Calculated properties

Crystal & System & Theory & Remark & net Mo atom uptake per ALD cycle at 100 °C [atoms/nm²] & net Mo atom uptake per ALD cycle at 200 °C [atoms/nm²] \\
\hline
Mo growth on Mo(110) by thermal ALD, half-cycle A: MoO2F2, half-cycle B: (CH3)3CNH2 & doses: 10 Pa for 2 s then 100 Pa for 10 s, with 5 s purges & a mean-field microkinetic model on r2SCAN+rVV10//rev-vdW-DF2 (worse than guessing on published processes) & this model missed its lab check; saturation is unsure, as dense layers rebuild the surface; no growth of Mo; that may be false, as this functional puts deposition too far uphill & 0.00 & 0.00 \\